formula  system  functional  remark  result
hydroxylated α-Al$_{2}$O$_{3}$(0001) surface (15.3 bridging OH nm⁻²)  reaction O-H* + Ni(acac)2 → O-Ni(acac)* + Hacac (first ligand exchange), 1.37 nm² cell  r2SCAN+rVV10  -  zero-point correction to E$_{TS}$, with the separated reactants as the zero of energy -0.06 eV; change in the reaction energy on including ZPE, for separated reactants going to separated products -0.04 eV
amorphous La2Si2O7  reaction Si-O + H2 → Si-H + H-O of one molecule with one Si-O bond, at one 1.61 Å bond picked as typical, with the attacked Si bonded to 4 O, and the leaving O to 1 Si and 2 La at angles of 95° and 139° to the bond  r2SCAN+rVV10  a learned potential made the glass; other bonds change too; the attacked bond doesn't fully break  ΔE$_{ZPE}$ at the TS (vs. free gas + empty glass) 0.14 eV; ZPE correction to ΔE$_{rxn}$ (relative to the separated gas molecule and glass) 0.25 eV